Simulation summary

[r2SCAN meta-GGA] Pd72MnSi23 in P1: ΔHf = -0.6 eV/atom
[HSEsol] Cs4LaSc3P8S28 in C2: ΔHf = -1.0 eV/atom
[r2SCAN meta-GGA] NiMn2 in Pnma: ΔHf = -0.2 eV/atom
[r2SCANh] Mg7Bi16YO48 in Fmmm, NSP calculation: ΔHf = -1.4 eV/atom
[r2SCAN+U] Cr4Sn3RuP8O32 in Cm: ΔHf = -2.2 eV/atom
[r2SCAN meta-GGA] Gd6Zn23 in Fm-3m: ΔHf = -0.3 eV/atom
[r2SCAN meta-GGA] PtHf6C4 in Cmcm: ΔHf = -1.1 eV/atom
[HSE06 hybrid DFT] orthorhombic Mn2Ca3O7 in Cmc2_1: ΔHf = -2.4 eV/atom
[r2SCAN meta-GGA] Fe2BeSi in I4/mmm: ΔHf = -0.2 eV/atom
[r2SCAN meta-GGA] Ni4Cu3ErO12 in Im-3: ΔHf = -1.3 eV/atom
[r2SCAN meta-GGA] K24Ag7GaF48 in P-1: ΔHf = -2.4 eV/atom
[r2SCAN meta-GGA] SrGa2As2 in P63/mmc: ΔHf = -0.8 eV/atom
[PBE0] Ti8PbCa3F40 in Cm: ΔHf = -3.6 eV/atom
[r2SCAN+rVV10] Bi3ScS6 in R-3: ΔHf = -0.8 eV/atom
[optB86b-vdW] CdI2-type hafnium disulphide: ΔHf = -1.6 eV/atom
[r2SCAN+rVV10] InPdEr in P-62m: ΔHf = -0.9 eV/atom
[r2SCAN+rVV10] Ba5As2O2 in C2/m: ΔHf = -2.0 eV/atom
[r2SCAN meta-GGA] HfZnO3 in R3c: ΔHf = -2.9 eV/atom
[r2SCAN meta-GGA] VZr5Ba24O36 in P-1: ΔHf = -3.1 eV/atom
[HSE06 hybrid DFT] W2CuLaO8 in P-1: ΔHf = -2.3 eV/atom
[r2SCAN meta-GGA] ordered Mg0.4Zn0.6Se0.2S0.8 in I-4m2: ΔHf = -1.2 eV/atom
[r2SCAN meta-GGA] RuScB2 in Pnma: ΔHf = -0.8 eV/atom
[HSE06+D3] SrLi2SiTe4 in I-42m: ΔHf = -1.0 eV/atom
[r2SCAN+rVV10] Ta6Ca4O19 in I23: ΔHf = -3.2 eV/atom
[r2SCAN+rVV10] In15MnSb8P8 in C2: ΔHf = -0.2 eV/atom
[r2SCAN meta-GGA] CsCl-type cesium auride: ΔHf = -0.4 eV/atom
[r2SCAN+rVV10] Sc3LiO4 in Pm-3m: ΔHf = -3.3 eV/atom
[r2SCAN+U] Cd2CoTeO6 in P21/c: ΔHf = -1.4 eV/atom
[r2SCANh] HfSr16Ge7O32 in P1, NSP calculation: ΔHf = -2.8 eV/atom
[HSE06 hybrid DFT] Ti3CaO7 in Pnma: ΔHf = -3.2 eV/atom
[r2SCANh] Zn7Mg25S32 in P-43m, NSP calculation: ΔHf = -1.5 eV/atom
[r2SCAN meta-GGA] Sn2CuCoHf2 in P3m1: ΔHf = -0.4 eV/atom